First-principles data

When In5Ga3Bi8 (C2/m) is calculated with r2SCAN, the computed Eg is 0.0 eV.